Task: estimate the rev-vdW-DF2 result for Ru(MeCp)2 adsorbed on Ru(0001) precovered with 7.5 CO per nm² (A = 1.59 nm²).
Answer: net atoms-in-molecules (AIM) charge of the adsorbate 0.40 e, work-function difference between the surface with and without the adsorbate -1.37 eV and maximum harmonic vibrational wavenumber of the adsorbate 3148 cm^-1